First-principles data

According to r2SCAN+U, Nb$_3$W(PO$_4$)$_6$ in R3, rhombohedral has an electron effective mass for density of states calculations of 6.1 m_0, an electron effective density of states (Nc) at 300 K of 3.8e+20 per cm³, an energy of the next same-spin conduction band above the lowest conduction band of 0.00 eV, a ΔE from CBM to opposite-spin CBM of 0.04 eV, an effective mass of a hole (m*$_h$) of 42 m_0 and a DOS effective mass m*$_{DOS}$ (holes) of 14 m_0.
At the r2SCAN+rVV10 level, K$_3$NpCl$_6$ in P2$_1$/c, monoclinic shows an electron effective mass for density of states calculations of 18 m_0, an electron effective density of states (Nc) at 300 K of 1.9e+21 per cm³, an energy of the next same-spin conduction band above the lowest conduction band of 0.00 eV, a ΔE from CBM to opposite-spin CBM of 0.77 eV, a DOS effective mass m*$_{DOS}$ (holes) of 17 m_0 and a valence-band effective DOS at 300 K of 1.8e+21 per cm³.
At the r2SCAN level, Ba$_2$RuIrO$_6$ in R-3m, rhombohedral shows an electron effective mass for density of states calculations of 13 m_0, an electron effective density of states (Nc) at 300 K of 1.2e+21 per cm³, an energy of the next same-spin conduction band above the lowest conduction band of 0.02 eV, an effective mass of a hole (m*$_h$) of 1.5 m_0, a DOS effective mass m*$_{DOS}$ (holes) of 4.7 m_0 and a valence-band effective DOS at 300 K of 2.5e+20 per cm³.
According to r2SCAN, CuTaF6 in I4/m has an electron effective mass for density of states calculations of 35 m_0, an electron effective density of states (Nc) at 300 K of 5.1e+21 per cm³, a ΔE to next CB of 0.00 eV, an effective mass of a hole (m*$_h$) of 6.6 m_0, a DOS effective mass m*$_{DOS}$ (holes) of 24 m_0 and a valence-band effective DOS at 300 K of 2.9e+21 per cm³.
According to r2SCAN, Ba$_2$In$_2$O$_5$ in Ima2, orthorhombic has an electron effective mass for density of states calculations of 0.28 m_0, an electron effective density of states (Nc) at 300 K of 3.8e+18 per cm³, a ΔE to next CB of 2.38 eV, an effective mass of a hole (m*$_h$) of 0.75 m_0, a DOS effective mass m*$_{DOS}$ (holes) of 1.9 m_0 and a valence-band effective DOS at 300 K of 6.3e+19 per cm³.
At the r2SCAN+rVV10 level, C$_9$H$_{12}$BrN$_3$O$_4$S in P-1, triclinic shows an electron effective mass for density of states calculations of 13 m_0, an electron effective density of states (Nc) at 300 K of 1.2e+21 per cm³, a ΔE to next CB of 0.10 eV, an effective mass of a hole (m*$_h$) of 4.0 m_0, a DOS effective mass m*$_{DOS}$ (holes) of 5.4 m_0 and a valence-band effective DOS at 300 K of 3.1e+20 per cm³.
According to r2SCAN+rVV10, Cs$_2$SnAs$_2$S$_6$ in P-3m1, trigonal has an electron effective mass for density of states calculations of 0.55 m_0, an electron effective density of states (Nc) at 300 K of 1e+19 per cm³, a ΔE to next CB of 1.47 eV, an effective mass of a hole (m*$_h$) of 0.89 m_0, a DOS effective mass m*$_{DOS}$ (holes) of 1.5 m_0 and a valence-band effective DOS at 300 K of 4.4e+19 per cm³.
At the r2SCAN+rVV10 level, KBa$_2$LaS$_4$ in P2/m, monoclinic shows an electron effective mass for density of states calculations of 0.71 m_0, an electron effective density of states (Nc) at 300 K of 1.5e+19 per cm³, a ΔE to next CB of 1.53 eV, an effective mass of a hole (m*$_h$) of 1.4 m_0, a DOS effective mass m*$_{DOS}$ (holes) of 1.5 m_0 and a valence-band effective DOS at 300 K of 4.8e+19 per cm³.
At the r2SCAN+rVV10 level, C$_{20}$H$_{16}$MnN$_6$O$_{10}$ in P-1, triclinic shows an electron effective mass for density of states calculations of 6.5 m_0, an electron effective density of states (Nc) at 300 K of 4.2e+20 per cm³, an energy of the next same-spin conduction band above the lowest conduction band of 0.01 eV, a ΔE from CBM to opposite-spin CBM of 0.01 eV, an effective mass of a hole (m*$_h$) of 36 m_0 and a DOS effective mass m*$_{DOS}$ (holes) of 11 m_0.
At the r2SCAN+rVV10 level, YCuSnTe$_3$ in P2$_1$/m, monoclinic shows an electron effective mass for density of states calculations of 0.81 m_0, an electron effective density of states (Nc) at 300 K of 1.8e+19 per cm³, a ΔE to next CB of 0.00 eV, an effective mass of a hole (m*$_h$) of 0.93 m_0, a DOS effective mass m*$_{DOS}$ (holes) of 2.7 m_0 and a valence-band effective DOS at 300 K of 1.1e+20 per cm³.
According to r2SCAN+rVV10, Rb$_2$PbCd$_2$Te$_4$ in C2/m, monoclinic has an electron effective mass for density of states calculations of 0.88 m_0, an electron effective density of states (Nc) at 300 K of 2.1e+19 per cm³, a ΔE to next CB of 0.08 eV, an effective mass of a hole (m*$_h$) of 0.74 m_0, a DOS effective mass m*$_{DOS}$ (holes) of 2.7 m_0 and a valence-band effective DOS at 300 K of 1.1e+20 per cm³.
According to r2SCAN, BaB$_2$C$_2$ in I4/mcm, tetragonal has an electron effective mass for density of states calculations of 1.0 m_0, an electron effective density of states (Nc) at 300 K of 2.6e+19 per cm³, a ΔE to next CB of 1.40 eV, an effective mass of a hole (m*$_h$) of 0.70 m_0, a DOS effective mass m*$_{DOS}$ (holes) of 1.8 m_0 and a valence-band effective DOS at 300 K of 5.9e+19 per cm³.
At the r2SCAN+U+rVV10 level, CoMn$_2$O$_6$ in P-31m, trigonal shows an electron effective mass for density of states calculations of 2.6 m_0, an electron effective density of states (Nc) at 300 K of 1e+20 per cm³, an energy of the next same-spin conduction band above the lowest conduction band of 0.00 eV, a ΔE from CBM to opposite-spin CBM of 0.15 eV, an effective mass of a hole (m*$_h$) of 2.4 m_0 and a DOS effective mass m*$_{DOS}$ (holes) of 8.3 m_0.
At the r2SCAN+rVV10 level, Na$_3$LaU$_2$Se$_6$ in C2/m, monoclinic shows an electron effective mass for density of states calculations of 0.60 m_0, an electron effective density of states (Nc) at 300 K of 1.2e+19 per cm³, an energy of the next same-spin conduction band above the lowest conduction band of 0.40 eV, a ΔE from CBM to opposite-spin CBM of 0.36 eV, an effective mass of a hole (m*$_h$) of 2.5 m_0 and a DOS effective mass m*$_{DOS}$ (holes) of 7.7 m_0.
At the r2SCAN+rVV10 level, C$_5$H$_{11}$NO$_2$ in Pnma, orthorhombic shows an electron effective mass for density of states calculations of 3.0 m_0, an electron effective density of states (Nc) at 300 K of 1.3e+20 per cm³, a ΔE to next CB of 0.00 eV, an effective mass of a hole (m*$_h$) of 26 m_0, a DOS effective mass m*$_{DOS}$ (holes) of 18 m_0 and a valence-band effective DOS at 300 K of 2e+21 per cm³.
At the r2SCAN+U level, Ba2GdFeO6 in Fm-3m shows an electron effective mass for density of states calculations of 1.1 m_0, an electron effective density of states (Nc) at 300 K of 2.9e+19 per cm³, an energy of the next same-spin conduction band above the lowest conduction band of 0.09 eV, an effective mass of a hole (m*$_h$) of 2.5 m_0, a DOS effective mass m*$_{DOS}$ (holes) of 4.9 m_0 and a valence-band effective DOS at 300 K of 2.7e+20 per cm³.
According to r2SCAN, RbHoP4O12 in P21/c has an electron effective mass for density of states calculations of 0.53 m_0, an electron effective density of states (Nc) at 300 K of 9.6e+18 per cm³, a ΔE to next CB of 0.80 eV, an effective mass of a hole (m*$_h$) of 34 m_0, a DOS effective mass m*$_{DOS}$ (holes) of 19 m_0 and a valence-band effective DOS at 300 K of 2.1e+21 per cm³.
At the r2SCAN level, CsKCaH$_4$ in I4mm, tetragonal shows an electron effective mass for density of states calculations of 3.1 m_0, an electron effective density of states (Nc) at 300 K of 1.4e+20 per cm³, a ΔE to next CB of 0.90 eV, an effective mass of a hole (m*$_h$) of 1.7 m_0, a DOS effective mass m*$_{DOS}$ (holes) of 5.3 m_0 and a valence-band effective DOS at 300 K of 3.1e+20 per cm³.
According to r2SCAN+rVV10, Y$_2$OCl$_3$ in C2/m, monoclinic has an electron effective mass for density of states calculations of 4.1 m_0, an electron effective density of states (Nc) at 300 K of 2.1e+20 per cm³, a ΔE to next CB of 0.38 eV, an effective mass of a hole (m*$_h$) of 23 m_0, a DOS effective mass m*$_{DOS}$ (holes) of 20 m_0 and a valence-band effective DOS at 300 K of 2.2e+21 per cm³.
At the r2SCAN level, KBeMnS$_3$ in Cmcm, orthorhombic shows an electron effective mass for density of states calculations of 5.8 m_0, an electron effective density of states (Nc) at 300 K of 3.5e+20 per cm³, an energy of the next same-spin conduction band above the lowest conduction band of 0.00 eV, an effective mass of a hole (m*$_h$) of 1.4 m_0, a DOS effective mass m*$_{DOS}$ (holes) of 4.9 m_0 and a valence-band effective DOS at 300 K of 2.7e+20 per cm³.
At the r2SCAN level, Rb$_2$NpSi$_3$O$_9$ in P6$_3$/m, hexagonal shows an electron effective mass for density of states calculations of 12 m_0, an electron effective density of states (Nc) at 300 K of 1e+21 per cm³, an energy of the next same-spin conduction band above the lowest conduction band of 0.00 eV, a ΔE from CBM to opposite-spin CBM of 0.27 eV, an effective mass of a hole (m*$_h$) of 14 m_0 and a DOS effective mass m*$_{DOS}$ (holes) of 15 m_0.
At the r2SCAN+U level, Li$_4$FeCr$_3$O$_8$ in C2/m, monoclinic shows an electron effective mass for density of states calculations of 41 m_0, an electron effective density of states (Nc) at 300 K of 6.5e+21 per cm³, an energy of the next same-spin conduction band above the lowest conduction band of 0.00 eV, an effective mass of a hole (m*$_h$) of 13 m_0, a DOS effective mass m*$_{DOS}$ (holes) of 9.9 m_0 and a valence-band effective DOS at 300 K of 7.8e+20 per cm³.
According to r2SCAN, ThPaSi$_2$O$_8$ in I-4m2, tetragonal has an electron effective mass for density of states calculations of 19 m_0, an electron effective density of states (Nc) at 300 K of 2.2e+21 per cm³, an energy of the next same-spin conduction band above the lowest conduction band of 0.24 eV, an effective mass of a hole (m*$_h$) of 33 m_0, a DOS effective mass m*$_{DOS}$ (holes) of 16 m_0 and a valence-band effective DOS at 300 K of 1.6e+21 per cm³.
At the r2SCAN+rVV10 level, InGaHfCl6 in P312 shows an electron effective mass for density of states calculations of 7.4 m_0, an electron effective density of states (Nc) at 300 K of 5e+20 per cm³, a ΔE to next CB of 0.07 eV, an effective mass of a hole (m*$_h$) of 1.5 m_0, a DOS effective mass m*$_{DOS}$ (holes) of 2.3 m_0 and a valence-band effective DOS at 300 K of 8.7e+19 per cm³.
According to r2SCAN+rVV10, monoclinic Cs2ThBr4F2 in #12 has an electron effective mass for density of states calculations of 3.0 m_0, an electron effective density of states (Nc) at 300 K of 1.3e+20 per cm³, a ΔE to next CB of 0.07 eV, an effective mass of a hole (m*$_h$) of 2.1 m_0, a DOS effective mass m*$_{DOS}$ (holes) of 3.1 m_0 and a valence-band effective DOS at 300 K of 1.3e+20 per cm³.
According to r2SCAN+rVV10, Tl$_2$CaCeS$_4$ in P2/m, monoclinic has an electron effective mass for density of states calculations of 19 m_0, an electron effective density of states (Nc) at 300 K of 2.1e+21 per cm³, a ΔE to next CB of 0.00 eV, an effective mass of a hole (m*$_h$) of 0.67 m_0, a DOS effective mass m*$_{DOS}$ (holes) of 0.77 m_0 and a valence-band effective DOS at 300 K of 1.7e+19 per cm³.
At the r2SCAN+rVV10 level, Li$_2$SnBr$_6$ in R-3, rhombohedral shows an electron effective mass for density of states calculations of 2.7 m_0, an electron effective density of states (Nc) at 300 K of 1.1e+20 per cm³, a ΔE to next CB of 3.26 eV, an effective mass of a hole (m*$_h$) of 2.2 m_0, a DOS effective mass m*$_{DOS}$ (holes) of 4.5 m_0 and a valence-band effective DOS at 300 K of 2.4e+20 per cm³.
According to r2SCAN, LiCm$_5$S$_8$ in I-4, tetragonal has an electron effective mass for density of states calculations of 0.48 m_0, an electron effective density of states (Nc) at 300 K of 8.5e+18 per cm³, an energy of the next same-spin conduction band above the lowest conduction band of 0.31 eV, a ΔE from CBM to opposite-spin CBM of 0.11 eV, an effective mass of a hole (m*$_h$) of 0.56 m_0 and a DOS effective mass m*$_{DOS}$ (holes) of 0.63 m_0.
According to r2SCAN+U+rVV10, monoclinic Ti2I3Cl3 in Pm has an electron effective mass for density of states calculations of 11 m_0, an electron effective density of states (Nc) at 300 K of 9.5e+20 per cm³, an energy of the next same-spin conduction band above the lowest conduction band of 0.00 eV, an effective mass of a hole (m*$_h$) of 3.7 m_0, a DOS effective mass m*$_{DOS}$ (holes) of 6.3 m_0 and a valence-band effective DOS at 300 K of 3.9e+20 per cm³.
According to r2SCAN+U, Li$_2$Fe$_4$O$_3$F$_8$ in P-1, triclinic has an electron effective mass for density of states calculations of 21 m_0, an electron effective density of states (Nc) at 300 K of 2.4e+21 per cm³, an energy of the next same-spin conduction band above the lowest conduction band of 0.06 eV, an effective mass of a hole (m*$_h$) of 3.6 m_0, a DOS effective mass m*$_{DOS}$ (holes) of 10 m_0 and a valence-band effective DOS at 300 K of 7.9e+20 per cm³.
At the r2SCAN+rVV10 level, C$_{15}$H$_{11}$NO in P-1, triclinic shows an electron effective mass for density of states calculations of 4.7 m_0, an electron effective density of states (Nc) at 300 K of 2.5e+20 per cm³, a ΔE to next CB of 0.02 eV, an effective mass of a hole (m*$_h$) of 5.7 m_0, a DOS effective mass m*$_{DOS}$ (holes) of 5.2 m_0 and a valence-band effective DOS at 300 K of 3e+20 per cm³.
According to r2SCAN+rVV10, Li$_3$PaV$_2$Te$_6$ in C2/m, monoclinic has an electron effective mass for density of states calculations of 32 m_0, an electron effective density of states (Nc) at 300 K of 4.5e+21 per cm³, an energy of the next same-spin conduction band above the lowest conduction band of 0.06 eV, an effective mass of a hole (m*$_h$) of 6.0 m_0, a DOS effective mass m*$_{DOS}$ (holes) of 7.7 m_0 and a valence-band effective DOS at 300 K of 5.4e+20 per cm³.